First-principles data

According to r²SCAN, K2B4O5(OH)4·H2O (P-1) has a Pugh's ratio B/G of 2.36, a longitudinal acoustic velocity of 4.97 km/s, a vt of 2.58 km/s, a mean sound velocity vm of 2.89 km/s, a θ_Debye of 397 K and a minimal lattice thermal conductivity (k_min) of 1.2 W/m·K.